First-principles data

Calculations on intermetallic La2Zn3Ag5 (#5) with r2SCAN meta-GGA yield a DOS near EF (about ±0.2 eV) of 0.598 states/eV per atom.

With SevenNet-0 (machine-learned potential), we obtain for intermetallic NbIr2 (#63) (remark: doubtful: it relaxed to a cell whose proportions differ from the given one's by over 8%) a formation energy per atom of -0.5 eV per atom.

Calculations on C4H6Cl10Ge4 (#2) with rVV10 yield a formation energy per atom of -0.6 eV per atom.

With MACE-MPA-0 (machine-learned potential), we obtain for intermetallic Na6HgSn2 (#12) (remark: doubtful: it relaxed to a cell whose proportions differ from the given one's by over 8%) a lowest zone-center optical phonon frequency (negative if imaginary) of 28.65 cm⁻¹.